{"formula": "GeTeTi", "sg": "P4/nmm", "case": "in the unit cell of HfGeTe", "xc": "DFT (PBEsol)", "remark": "without LO-TO splitting", "highest phonon wavenumber at q = 0 (without LO–TO splitting) [cm-1]": 238}